* Br1 Cl1 H2 O2 Pb1 Sr1 (P3m1), -0.8% uniaxial deformation along [11-20]: hybrid DFT (HSE06) theoretical smallest direct gap 4.782 eV, hole mass (harmonic mean over directions) 1.768 m_e, energy relative to the unstrained cell 0.210 meV/atom, uniaxial stress, positive in tension -0.350 GPa
* Cu5 Sc1 (F-43m): LDA+SOC formation energy -0.18 eV/atom
* Co1 Mo4 Nb1 (F-43m): hybrid DFT (HSE06) (remark: not the ground state; doubtful) formation energy 0.33 eV/atom
* Mo4 Re1 (I4/m): DFT (LDA) theoretical band gap 0.00 eV
* C12H16Cl2AuN4O2 (P-1), +1.6% biaxial strain in the (001) plane: HSE06+D3(BJ) theoretical band gap 0.00 eV
* C2 Cr3 Mo2 (C2/m), -1.2% uniaxial deformation along [100]: DFT (r2SCAN) (remark: doubtful: the average over energy may be far from the value at the Fermi level itself, and can even change the other way) density of states within about 0.2 eV of the Fermi level 0.683 states/eV per atom
* Cu2 O3 Sr1 (Cmmm): DFT (PBEsol) volume 13.1 Å³/atom
* Ir3 Mo5 Ni2 (Cm), 10 GPa: BLYP density of states within about 0.2 eV of the Fermi level 0.872 states/eV per atom